Within r²SCAN-D4/SMD//B3LYP-D4, the GeH(GeH3)2-SiH3 + H2O2 reaction in water (Ge–Si bond oxidation, cluster model of SiGe) (microsolvated by 3 additional H2O, c(etchant) = 1 mol/L, oxidation in multiple steps) (remark: this method missed its lab check) is found to have a reactant-complex free energy at 25 °C, referenced to the free reactants of 28.8 kJ/mol, a G(TS1) − ΣG(isolated reactants) at 25 °C (Si–O bond formation and 2 H transfers) of 86.5 kJ/mol, a free energy ΔG_int at 25 °C of the reaction intermediate prior to bond scission relative to the free reactants of 82.1 kJ/mol, a Gibbs energy of the second transition state relative to the separated reactants (Ge-O forms, Ge-Si breaks, O-O breaks and 2 H transfers, 25 °C) of 86.7 kJ/mol and a G(product complex) − G(separated reactants) at 25 °C of -384.7 kJ/mol.

A Ga atom (bonded to 4 O; 3.37 Å from the defect) at interstitial H (charge -1; as H on metal; nearest metals In at 1.9 Å, Zn at 1.9 Å, In at 2.3 Å, Ga at 3.1 Å and In at 3.3 Å) in amorphous InGaZnO4 with a low mass density of 4.75 g cm⁻³ was studied in LAK on r²SCAN geometries (remark: such values missed their lab check; a learned potential made the glass; usually not the lowest form at this charge; includes a lasting rearrangement of the glass), where its C_Q (e²qQ/h) of ⁷¹Ga equals 18.8 MHz.

The reaction Al(CH3)* + F* + Al(CH3)3(g) → Al(CH3)2* + AlF(CH3)2(g) at a top Al atom (originally bonded to 3 O and 3 F) on fluorinated α-Al2O3(0001), with 15.3 F per nm² (1.37 nm² cell) was studied in ωB97M-V//r²SCAN+rVV10 (remark: not checked against measurements), where its reaction energy of ligand uptake equals 1.06 eV.

Within HSE06 on r²SCAN geometries, an O atom (bonded to 1 In, 1 Ga and 2 Zn; to 2 In and 2 Zn without the defect; 2.76 Å from the defect) at an O vacancy holding one H (charge -1; as H on metal; the missing O was bonded to 1 In and 2 Zn; nearest metals Zn at 1.9 Å, Zn at 2.2 Å, In at 2.4 Å, In at 2.8 Å and Zn at 3.1 Å) in amorphous oxide with a metal composition of In:Ga:Zn = 2:1:3 (remark: such values missed their lab check; a learned potential made the glass; it may ionize in a larger cell; metals trap two of the electrons, and in HSE06 such forms are almost never as stable as charge +1) is found to have a ¹⁷O quadrupolar coupling constant C_Q of -2.57 MHz.

the CCCH2CHCCCHCH ring adsorbed on Al/Ir-terminated IrAl(110) was studied in optB88-vdW//rev-vdW-DF2 (remark: the same calculation in rev-vdW-DF2 missed its lab check), where its ΔEf [CH4(g)/H2(g) reference] equals 9.63 eV.

Within r²SCAN-D4//ωB97X-D3(BJ), gaseous SnMe(SiH3) (name: methyl(silyl)tin) (remark: not checked against measurements) is found to have a vertical IP of 7.88 eV, an adiabatic IP (cation undergoes rearrangement) of 7.08 eV, a vertical electron affinity of 1.38 eV, an AEA of 1.52 eV and a VDE (anion) of 1.55 eV.

Within RPBE, a near-interface Si dangling bond backed by three N, Si3N4 on the polar faces of Al0.25Ga0.75N (5.1 Å into the amorphous Si3N4 from interface 2, the N face, (000-1), of Al0.25Ga0.75N against Si3N4, total charge 0, reaction: Si• + HF → Si-F + H) (remark: one path at one site in one model; a higher saddle may be missing; more than one step, with one saddle converged; not checked against measurements) is found to have an ETS − E(DB⁰) − E(HF, gas) of 0.66 eV.

Within PBEsol on r²SCAN geometries, the I2 stacking fault on (0001) in InN (P63mc) (under 2% tensile biaxial strain in the plane) is found to have a potential energy offset for electrons across the fault, cation-face side minus anion-face side of -0.233 eV.

Sc on the Al site at the Σ5 (210)[001] symmetric tilt grain boundary of L1_2 Al3Sc (segregant areal density 0.89 nm^-2) was studied in r2SCAN (remark: not checked against measurements), where its ΔE_seg, most stable site, referenced to the like site in bulk Al3Sc (negative for binding) equals -0.58 eV.

Within B3LYP-D4/C-PCM, the H3PO4-assisted Si(NHSiH3)2F-NHSiH3 + H2O reaction (aqueous Si–N cleavage, silicon nitride cluster model) (3 extra explicit H2O, [etchant] = 1 M, associative pathway) (remark: this method missed its lab check; ωB97M-V's Si-N barriers are far below those from measured etch rates) is found to have a ΔG at 25 °C from the lower to the upper of the two points defining the ωB97M-V barrier of 58.3 kJ/mol.

gaseous Si(nBu)F3 (name: butyltrifluorosilane) was studied in ωB97M-V//ωB97X-D3(BJ) (remark: the ion is at best metastable), where its silicon 3p content of the orbital containing the added electron in the relaxed negative ion equals 40 %, its silicon 3s content of the orbital containing the added electron in the relaxed negative ion equals 24 %, its fluorine 2p content of the orbital containing the added electron in the relaxed negative ion equals 17 %, its excess-electron MO fraction outside the free atoms' occupied AO shells (optimized anion) equals 10 % and its root-mean-square radius of the excess electron's orbital at the optimized anion geometry equals 1.9 Å.

the gas-phase reaction Ru(C2H5)Cp(CO)2 + SiH(OSiH3)3 → RuHCp(CO)2 + Si(OSiH3)3(CH2CH3) (second reactant: a molecular model of a hydride; surface modeled: silica) was studied in PW6B95-D3(BJ)//ωB97X-D3(BJ) (remark: not checked against measurements; DFT didn't confirm the whole path; part of the path wasn't followed, so the barrier may be higher), where its Δ‡H at 298 K referenced to the separated reactants (singlet reaction path) equals 175.3 kJ/mol.

Within r²SCAN + Boltzmann transport with a constant mean free path, RhHfGe (P-62m) (r²SCAN geometry) (remark: this method missed its lab check) is found to have an ordinary RH at 295 K (H ∥ a, low-field limit, negative if electron-like) of 2.09 ×10⁻¹⁰ m³/C, a low-field ordinary Hall coefficient RH at 295 K for B ∥ c of 7.13 ×10⁻¹⁰ m³/C and an orientation-averaged normal Hall coefficient at 295 K (low field, negative for n-type conduction) of 3.77 ×10⁻¹⁰ m³/C.

Within r²SCAN+rVV10, the reaction MoO2(acac)2 → MoO(acac)2* + O* (MoO2(acac)2 = bis(acetylacetonato)dioxomolybdenum) at a full inhibitor layer of acetylacetone (enol) (bound by Hacac → C5H7O2* + ½ H2; 3.3 per nm²) on bare Mo(110) surface (1.54 nm² supercell) (remark: not checked against measurements; the inhibitors move aside, over an unknown barrier) is found to have a reaction energy from the separated reactants to the adsorbed products of -0.62 eV.

A surface Ni atom (bonded to 6 Al and 4 Ni, and to O of the adsorbate; 0.2 Å below the adsorbate-free surface's top heavy atom; one of 2 alike) beside reacted H2O2 (split into 2 × OH (on Al and Ni)) on bare (110) face of NiAl (surface coverage 1.08 nm⁻²) was studied in PBEsol ΔSCF on r²SCAN+rVV10 geometries (remark: its lab check passed, but had no case like this; other products may be lower), where its Ni 2p3/2 BE (vs. EF, one-point calibration to experiment) equals 852.34 eV and its XPS chemical shift of Ni 2p3/2 from the substrate component equals -0.53 eV.

Within RPBE ΔSCF on r²SCAN+rVV10 geometries, a Si atom (in C6H15NSi; bonded to 2 H and N, and to 3 W of the surface) of reacted SiH3(NiPr2) (split into C6H16NSi (on W) and H (on W)) on pristine W(110) (surface coverage 0.88 nm⁻²) (remark: not checked against measurements; other products may be lower) is found to have a Si 2p3/2 binding energy shift relative to Si bonded to 3 H and N in gas-phase SiH3(NiPr2), with the work function of the adsorbate-free surface added of -1.26 eV.

Au5K (P6/mmm) (r²SCAN geometry) was studied in LAK, where its vF (Fermi-surface average) equals 11.1 ×10⁵ m/s.

An O atom (neighbours Ga at 1.95 Å (which has 4 O), Zn at 1.99 Å (4 O), Zn at 2.14 Å (4 O), Zn at 2.15 Å (3 O); 2.77 Å from the defect) at an O vacancy holding one H (charge -1; as H on metal; the missing O was bonded to 2 Ga and 2 Zn; nearest metals Ga at 1.8 Å, Zn at 2.6 Å, Zn at 2.8 Å, Zn at 3.3 Å and Zn at 3.4 Å) in amorphous Ga-Zn mixed oxide with a molar Ga-to-Zn ratio of 1:2 was studied in r2SCAN (remark: not checked against measurements; a learned potential made the glass; metals trap two of the electrons, and in HSE06 such forms are almost never as stable as charge +1; includes a lasting rearrangement of the glass; without the cell's charged background, about 0.2 eV higher per unit of positive charge; with the core hole its sign may differ), where its O 1s BE shift (initial state only) vs. mean O BE of the defect-free film equals 0.06 eV and its initial-state contribution to the O 1s binding energy shift, referenced to the same atom with no defect present equals 0.74 eV.

Within HISS, interstitial H near the interface of amorphous Hf0.5Zr0.5O2 on amorphous SiO2 (4.5 Å into the amorphous Hf0.5Zr0.5O2 from interface 1, bonded to 1 O at charge +2, bonded to 1 Hf + 1 Zr at charge -2) (remark: one site in one model; the glass itself may hold the carrier; the same calculation in HSE06 missed its lab check) is found to have a (+2/+1) charge transition level above the VBM of amorphous Hf0.5Zr0.5O2 of 0.63 eV.

the gas-phase dissociative ionization e⁻ + SiH3(OiPr) → SiH3 + OiPr⁺ (rearranged) + 2 e⁻ was studied in ωB97M-V//ωB97X-D3(BJ) (remark: not checked against measurements), where its thermochemical onset at 0 K equals 10.32 eV.

HO2(ads) on clean Cu(111) (molecularly adsorbed at 1.14 per nm²) was studied in r²SCAN+rVV10 (remark: at best metastable, as a reacted form is lower in r2SCAN+rVV10), where its minimum O-Cu distance between adsorbate O and surface Cu equals 1.98 Å, its largest Δd(O-O) on adsorption equals 0.199 Å and its largest change in O-H bond length on adsorption equals -0.006 Å.

Within transition-state theory on optB88-vdW//r²SCAN+rVV10, the reaction MoO2Br2 → MoO2Br* + Br* on amorphous WO3 with an OH density of 4.1 nm⁻², as a model of native W oxide (surface cell area 1.46 nm², p = 10 Pa) (remark: r2SCAN+rVV10 missed its lab check on sticking probabilities; a lower path may exist; a structure isn't fully relaxed; one patch of a glass that a learned potential made; the product can fall back, so it assumes a further step that takes 1 s; the saddle may be that of another motion; with estimated vibrations) is found to have a log10 of the net turnover frequency in s⁻¹ at 150 °C, neglecting competing reactions of -6.5, a log10 of the net turnover frequency in s⁻¹ at 250 °C, neglecting competing reactions of -8.0, a log10 of the net turnover frequency in s⁻¹ at 350 °C, neglecting competing reactions of -9.0 and a log10 of the net turnover frequency in s⁻¹ at 450 °C, neglecting competing reactions of -9.7.

Within PBEsol on HSE06 geometries, As on Si's site next to interstitial F in diamond cubic Si (Fd-3m) (charge +1, spin 1/2, about Cs symmetry) (remark: this charge is never the stable one; probably depends on the cell's size) is found to have a total spin population on the As atoms of 0.04 electrons, a total spin population on the F atoms of 0.02 electrons and a total spin population on the Si atoms of 0.94 electrons.

Within rev-vdW-DF2//r²SCAN+rVV10, the removal of one surface atom as IrBr3(g) on Ir(111) surface carrying 7.9 adsorbed bromine atoms per nm², with no termination before adsorption (0.76 nm² surface cell) (remark: not checked against measurements; an upper bound) is found to have an E_removal (easiest site found, any ligands from the surface) of 6.17 eV.